Computed values

Calculations on the V_N× defect (site 3 of 4) in GeSi2N4 in R3m, rhombohedral (28-atom cell, from the pure elements) with PET-OMAD-S (machine-learned potential) yield an energy of formation of 4.37 eV.
Calculations on the V_N× defect (site 2 of 2) in delta-MoN in P63mc, hexagonal (32-atom cell, N-rich) with r2SCAN meta-GGA yield an energy of formation of 2.29 eV.
With SevenNet-0 (machine-learned potential), we obtain for the V_O× defect (site 2 of 3) in GeSi3O8 in Cmmm, orthorhombic (24-atom cell, from the pure elements) an energy of formation of 5.60 eV.
Calculations on the V_Be× defect (site 1 of 5) in Be5CdO6 in Cm, monoclinic (36-atom cell, from the pure elements) with MACE-MPA-0 (machine-learned potential) yield an energy of formation of 6.60 eV.
Calculations on the Te_In× defect in InTe in P63/mmc, hexagonal (32-atom cell, Te-rich) with PBE+D3 (remark: doubtful: it includes the strain energy of another functional's geometry) yield an energy of formation of 0.89 eV.
With r2SCAN meta-GGA, we obtain for the V_Ta× defect (site 1 of 4) in Ta7NbC8 in C2/m, monoclinic (32-atom cell, from the pure elements) (remark: doubtful: it includes the strain energy of another functional's geometry) an energy of formation of 4.14 eV.
With DFT (PBEsol), we obtain for the V_La× defect in LaAlH6 in R-3m, rhombohedral (64-atom cell, from the pure elements) an energy of formation of 9.95 eV.
Calculations on the H_i× defect in bcc W (32-atom cell, from the pure elements) with SevenNet-0 (machine-learned potential) yield an energy of formation of 0.56 eV.